crystal & space group & method & result \\
\hline
In$_{3}$Al$_{3}$SbP$_{5}$ & Cm, #8 & PET-OMat-S+D3(BJ) (machine-learned potential) & VRH shear modulus G 34.69 GPa; aggregate Young's modulus Y (VRH) 89.16 GPa; maximum phonon frequency at Γ (simulation cell) 422.4 1/cm; alloy formation enthalpy from the R3m parent compounds InAlSb$_{2}$ and InAlP$_{2}$ 5.075 meV per atom \\
Be3ZnS2Se2 & R3m & PET-OMat-S (machine-learned potential) & VRH shear modulus G 48.63 GPa; aggregate Young's modulus Y (VRH) 119.8 GPa; c$_{11}$ 138.9 GPa; c$_{12}$ 41.30 GPa; c$_{13}$ 34.48 GPa; c$_{33}$ 172.6 GPa \\
PdNiSi$_{2}$ & P2$_{1}$/m, #11 & MACE-MPA-0 (machine-learned potential) & VRH shear modulus G 66.46 GPa; aggregate Young's modulus Y (VRH) 174.9 GPa \\
W2Ta2SeSTe6 & Pm, monoclinic & MACE-MPA-0 (machine-learned potential) & VRH shear modulus G 14.60 GPa; aggregate Young's modulus Y (VRH) 36.19 GPa; maximum phonon frequency at Γ (simulation cell) 252.1 1/cm; alloy formation enthalpy from the Pm parent compounds WTaSeTe$_{3}$ and WTaSTe$_{3}$ 4.211 meV per atom; ν$_{VRH}$ 0.240; aggregate compressional wave velocity V$_{P}$ 2.263 km/s \\
HfZrSeS$_{5}$ & Pm, #6 & SevenNet-l3i5+D3(BJ) (machine-learned potential) & VRH shear modulus G 13.85 GPa; aggregate Young's modulus Y (VRH) 36.08 GPa; ν$_{VRH}$ 0.303 \\
TiSn3S4Te3Se & Cm & PET-OMat-S (machine-learned potential) & VRH shear modulus G 10.87 GPa; aggregate Young's modulus Y (VRH) 27.26 GPa; maximum phonon frequency at Γ (simulation cell) 328.3 1/cm; alloy formation enthalpy from the R3m parent compounds TiSn$_{3}$S$_{4}$Te$_{4}$ and TiSn$_{3}$S$_{4}$Se$_{4}$ -5.672 meV per atom \\
HfTi3N2 & Amm2 & PET-OMAD-S (machine-learned potential) & VRH shear modulus G 122.6 GPa; aggregate Young's modulus Y (VRH) 303.7 GPa \\
Pb$_{4}$SeS$_{3}$ & Pm-3m, #221 & MACE-MPA-0 (machine-learned potential) & VRH shear modulus G 23.85 GPa; aggregate Young's modulus Y (VRH) 61.40 GPa; alloy formation enthalpy from the Fm-3m parent compounds PbS and PbSe 6.198 meV per atom; ν$_{VRH}$ 0.287; aggregate compressional wave velocity V$_{P}$ 3.281 km/s; S-wave velocity of the polycrystalline material 1.792 km/s \\
Ta$_{2}$W$_{4}$C$_{3}$N$_{3}$ & Cm, #8 & PET-OMat-S (machine-learned potential) & VRH shear modulus G 239.8 GPa; aggregate Young's modulus Y (VRH) 587.5 GPa; maximum phonon frequency at Γ (simulation cell) 681.3 1/cm; alloy formation enthalpy from the Amm2 parent compounds TaW$_{2}$N$_{3}$ and TaW$_{2}$C$_{3}$ -118.4 meV per atom; ν$_{VRH}$ 0.225; aggregate compressional wave velocity V$_{P}$ 6.665 km/s \\
Al$_{3}$GaSb$_{3}$Bi & Pmm2, #25 & PET-MAD-S 1.6 (machine-learned potential) & VRH shear modulus G 26.42 GPa; aggregate Young's modulus Y (VRH) 67.09 GPa; maximum phonon frequency at Γ (simulation cell) 322.0 1/cm; alloy formation enthalpy from the Pmm2 parent compounds Ga$_{4}$Sb$_{3}$Bi and Al$_{4}$Sb$_{3}$Bi 7.434 meV per atom; ν$_{VRH}$ 0.270; aggregate compressional wave velocity V$_{P}$ 4.092 km/s \\
Hf3ZrGe4Si4 & C222 & PET-OMat-S (machine-learned potential) & VRH shear modulus G 83.16 GPa; aggregate Young's modulus Y (VRH) 203.4 GPa; maximum phonon frequency at Γ (simulation cell) 321.8 1/cm; alloy formation enthalpy from the F222 parent compounds ZrGeSi and HfGeSi -1.333 meV per atom \\
CsK$_{3}$Pt$_{2}$C$_{4}$ & P3m1, #156 & PBE & VRH shear modulus G 16.01 GPa; aggregate Young's modulus Y (VRH) 41.98 GPa; maximum phonon frequency at Γ (simulation cell) 1828 1/cm \\
Pb$_{2}$Si$_{3}$Ge$_{5}$ & C2, #5 & PET-OMat-S (machine-learned potential) & VRH shear modulus G 33.56 GPa; aggregate Young's modulus Y (VRH) 83.26 GPa; maximum phonon frequency at Γ (simulation cell) 362.5 1/cm \\
HfTiTa$_{2}$Si$_{8}$ & Cm, #8 & MACE-MPA-0 (machine-learned potential) & VRH shear modulus G 108.1 GPa; aggregate Young's modulus Y (VRH) 267.0 GPa; maximum phonon frequency at Γ (simulation cell) 429.2 1/cm; alloy formation enthalpy from the C2/m parent compounds TiTaSi$_{4}$ and HfTaSi$_{4}$ 0.094 meV per atom; ν$_{VRH}$ 0.235; aggregate compressional wave velocity V$_{P}$ 6.430 km/s \\
LuSiGeNbO$_{8}$ & I-4m2, #119 & SevenNet-l3i5 (machine-learned potential) & VRH shear modulus G 85.69 GPa; aggregate Young's modulus Y (VRH) 225.6 GPa; c$_{11}$ 356.9 GPa; c$_{12}$ 88.82 GPa; c$_{13}$ 137.4 GPa; c$_{33}$ 415.3 GPa \\
Ir$_{4}$Ni$_{2}$Pd$_{2}$Ge$_{3}$Si$_{5}$ & Pm, #6 & PET-OMat-S (machine-learned potential) & VRH shear modulus G 67.99 GPa; aggregate Young's modulus Y (VRH) 179.5 GPa; maximum phonon frequency at Γ (simulation cell) 390.1 1/cm; alloy formation enthalpy from the Pm parent compounds Ir$_{4}$Ni$_{4}$Ge$_{3}$Si$_{5}$ and Ir$_{4}$Pd$_{4}$Ge$_{3}$Si$_{5}$ 6.912 meV per atom \\
ScInGa$_{3}$AlN$_{6}$ & Cm, #8 & MACE-MPA-0 (machine-learned potential) & VRH shear modulus G 67.78 GPa; aggregate Young's modulus Y (VRH) 175.1 GPa; maximum phonon frequency at Γ (simulation cell) 701.5 1/cm; alloy formation enthalpy from the Cm parent compounds In$_{2}$Ga$_{3}$AlN$_{6}$ and Sc$_{2}$Ga$_{3}$AlN$_{6}$ -6.525 meV per atom \\
In3P2Sb & C222 & PET-OMAD-S+D3(BJ) (machine-learned potential) & VRH shear modulus G 25.89 GPa; aggregate Young's modulus Y (VRH) 67.91 GPa; ν$_{VRH}$ 0.311; Vickers hardness H$_{V}$ from an empirical formula 3.909 GPa \\
InCu3O2 & R-3m & SevenNet-l3i5 (machine-learned potential) & VRH shear modulus G 10.95 GPa; aggregate Young's modulus Y (VRH) 30.75 GPa; c$_{11}$ 72.99 GPa; c$_{12}$ 53.48 GPa; c$_{13}$ 40.67 GPa; c$_{33}$ 66.85 GPa \\
In5GaAl2P6As2 & Cm & SevenNet-l3i5 (machine-learned potential) & VRH shear modulus G 34.05 GPa; aggregate Young's modulus Y (VRH) 85.62 GPa; maximum phonon frequency at Γ (simulation cell) 352.9 1/cm; alloy formation enthalpy from the R3m parent compounds Ga$_{3}$AlP$_{3}$As and In$_{3}$AlP$_{3}$As 3.149 meV per atom; ν$_{VRH}$ 0.257; Vickers hardness H$_{V}$ from an empirical formula 5.141 GPa \\
Ta$_{2}$MoCo & Fm-3m, #225 & EAM (force field) & VRH shear modulus G 50.15 GPa; aggregate Young's modulus Y (VRH) 137.2 GPa; c$_{11}$ 202.7 GPa; c$_{12}$ 158.4 GPa; c$_{44}$ 85.79 GPa; ν$_{VRH}$ 0.368 \\
MgTa$_{2}$O$_{6}$ & Amm2, #38 & r2SCAN & VRH shear modulus G 18.16 GPa; aggregate Young's modulus Y (VRH) 49.69 GPa; maximum phonon frequency at Γ (simulation cell) 974.8 1/cm; ν$_{VRH}$ 0.368; aggregate compressional wave velocity V$_{P}$ 4.079 km/s; S-wave velocity of the polycrystalline material 1.864 km/s \\
Ni$_{2}$Ag$_{3}$ & C2/m, #12 & PET-OMat-S (machine-learned potential) & VRH shear modulus G 36.63 GPa; aggregate Young's modulus Y (VRH) 99.50 GPa \\
PbSiGe$_{2}$ & Cm, #8 & PET-OMAD-S (machine-learned potential) & VRH shear modulus G 26.25 GPa; aggregate Young's modulus Y (VRH) 67.72 GPa; maximum phonon frequency at Γ (simulation cell) 369.9 1/cm; ν$_{VRH}$ 0.290; aggregate compressional wave velocity V$_{P}$ 3.810 km/s; S-wave velocity of the polycrystalline material 2.073 km/s \\